Q: What does r²SCAN give for a Ga atom (neighbours O at 1.79, 1.87 and 1.87 Å; nearest metal Zn at 2.76 Å; 1.72 Å from the defect) with the most spin in its sphere at an O vacancy (charge +1; the missing O was bonded to 2 Ga and 1 Zn; nearest metals Ga at 1.7 Å, Zn at 1.9 Å, In at 2.8 Å, Ga at 2.8 Å and In at 3.4 Å) in non-crystalline InGaZnO4 (remark: a learned potential made the glass; this form is never the stable one in HSE06)?
A: The integrated s spin density within the atom's PAW sphere is 0.075 electrons, the p contribution to the atom's net spin in its projector augmented-wave (PAW) sphere is 0.109 electrons and the on-site d spin population (PAW sphere) is 0.011 electrons.

Q: What does LAK on r2SCAN geometries give for a Ga atom (neighbours O at 1.84, 1.85 and 1.89 Å; nearest metal Ga at 3.17 Å; 3.75 Å from the defect) with the most spin in its sphere at an O vacancy holding two H (charge +1; as one H on metal and a hydroxyl; the missing O was bonded to 3 Ga; nearest metals Ga at 2.0 Å, Ga at 2.2 Å, Ga at 2.6 Å, Ga at 2.7 Å and Ga at 2.9 Å) in non-crystalline Ga2O3 (remark: a learned potential made the glass; this form is never the stable one in HSE06)?
A: The integrated s spin density within the atom's PAW sphere is 0.149 electrons, the p contribution to the atom's net spin in its projector augmented-wave (PAW) sphere is 0.130 electrons and the on-site d spin population (PAW sphere) is 0.001 electrons.